Computed values

[rev-vdW-DF2] OH-terminated α-cristobalite SiO2(101) with 4.9 single Si-OH groups per nm², band of the O-H stretch of hydrogen-bonded OH bonded to Si (the lower in wavenumber of 2 such; one mode per cell) at the reacting site before the step O-Hf(C5H5)(NMe2)2* → O-HfH(C5H5)(NMe2)* + MeN=CH2 (earlier: HfCp(NMe2)3 binds at O-H and loses NMe2 as HNMe2), A_cell = 1.6 nm² (remark: not checked against measurements): out-of-plane IR intensity per cell = 910 km/mol
[PBEsol] otherwise H-terminated Si(001)-2×1, band of the antisymmetric Ge-H stretch of GeH3 bonded to Ge (2 modes per cell) at the reacting site after the step GeH4(g) → GeH3* + H* (at the two atoms of one dimer (bare Ge and bare Ge)), A_cell = 2.4 nm² (remark: not checked against measurements; the product may have lower forms; rough, from few k-points): infrared band strength per cell, summed over the two in-plane axes = 230 km/mol
[PBEsol] hydroxylated tetragonal SrTiO3(001), SrO-ended, with 3.3 OH that bridge two Sr and 3.3 lattice OH per nm², band of the O-H stretch of hydrogen-bonded OH bonded to two Sr and Ti (4 modes per cell), 1.2 nm² cell (remark: not checked against measurements; the real surface's full reconstruction is left out): out-of-plane IR intensity per cell = 1100 km/mol
[PBEsol] 4H-SiC(11-20) surface with all other sites capped by H, band of the bend of SiH bonded to three C (mixed with the motion of the slab's own bonds; skeletal bend at C bonded to four Si; the 3rd highest in wavenumber of 3 such; one mode per cell) at the reacting site after the step SiH4(g) → SiH3* + H* (at two bonded surface atoms (bare Si and bare C)), A_cell = 1.1 nm² (remark: not checked against measurements; the product may have lower forms; less sure, as it couples to atoms that were held; rough, from few k-points): infrared band strength per cell, summed over the two in-plane axes = 350 km/mol
[r2SCAN+rVV10] β-Si3N4(0001) with 6.0 NH2/nm² and 6.0 NH/nm², band of the antisymmetric N-H stretch of hydrogen-bonded NH2 bonded to two Si (one mode per cell) at the reacting site after the step N-MoF5* + NH3 → N-MoF4(NH2)* + HF (earlier: MoF6 binds at N-H and loses F as HF; one surface proton had also moved), A_cell = 1.5 nm² (remark: not checked against measurements; the product may have lower forms): out-of-plane IR intensity per cell = 47 km/mol
[PBEsol] hydroxylated monoclinic HfO2(-111) with terminal and bridging OH densities of 2.3 and 2.3 nm⁻² respectively, band of the O-H stretch of hydrogen-bonded OH bonded to two Hf (2 modes per cell) at the reacting site before the step OH* + EtSH → SEt* + H2O, A_cell = 1.3 nm² (remark: not checked against measurements; rough, from few k-points): infrared band strength per cell, summed over the two in-plane axes = 5000 km/mol
[rev-vdW-DF2] hydroxylated (111) surface of bixbyite In2O3 with a bridging OH density of 3.4 nm⁻², band of the O-H stretch of weakly hydrogen-bonded OH bonded to three In (the lower in wavenumber of 2 such; one mode per cell) at the reacting site after the step O-H* + HfCl4 → O-HfCl3* + HCl, A_cell = 1.8 nm² (remark: not checked against measurements; noisy force constants; the product may have lower forms): out-of-plane IR intensity per cell = 160 km/mol
[r2SCAN+rVV10] (2×1)-reconstructed Si0.5Ge0.5(100) surface with each dimer atom capped by a single H, band of the bend of GeH bonded to two Ge and Si (2 modes per cell) at the reacting site before the step Si-H* + Hf(NMe2)4 → Si-Hf(NMe2)3* + HNMe2, A_cell = 1.2 nm² (remark: not checked against measurements; this method's intensities are noisy on Si and Ge, and weak ones by twofold or more; one random arrangement of the alloy): out-of-plane IR intensity per cell = 0.6 km/mol
[PBEsol] hydroxylated α-Al2O3(0001) surface with 15.3 bridging OH groups per nm², band of the O-H stretch of OH bonded to two Al (the lower in wavenumber of 2 such; one mode per cell) at the reacting site before the step O-H* + SiMe3Cl → O-SiMe3* + HCl, A_cell = 1.4 nm² (remark: not checked against measurements; rough, from few k-points): infrared band strength per cell, summed over the two in-plane axes = 27 km/mol
[rev-vdW-DF2] hydroxyl-terminated hexagonal La2O3(0001) with a surface OH density of 10.0 nm⁻², band of the O-H stretch of hydrogen-bonded OH bonded to two La (one mode per cell), A_cell = 1.2 nm² (remark: not checked against measurements; one of several forms of this termination): out-of-plane IR intensity per cell = 4.8 km/mol
[r2SCAN+rVV10] clean Si0.75Ge0.25(001)-2×1, band of the rock of SiH2 bonded to two Si (mixed with the motion of the slab's own bonds; torsion of SiH2 bonded to Si; the lower in wavenumber of 2 such; one mode per cell) at the reacting site after the step Si2H6(g) → Si2H5* + H* (at the two atoms of one dimer (bare Si and bare Si)), A_cell = 2.4 nm² (remark: not checked against measurements; this method's intensities are noisy on Si and Ge, and weak ones by twofold or more; the product may have lower forms; less sure, as it couples to atoms that were held): out-of-plane IR intensity per cell = 1.3 km/mol
[r2SCAN+rVV10] bare GaAs(110), band of the Ga-Cl stretch of Cl bonded to Ga (one mode per cell) at the reacting site after the step HfCl4 → HfCl3* + Cl*, A_cell = 1.4 nm² (remark: not checked against measurements; the product may have lower forms): out-of-plane IR intensity per cell = 4.7 km/mol